Calculated properties

Within DFT-PBEsol, ordered Zn0.4Hg0.6Se0.4Te0.6 (Cm) is found to have an excess enthalpy over a mechanical mixture of Imm2 Zn5Se2Te3 and Imm2 Hg5Se2Te3 of 6.655 meV/atom.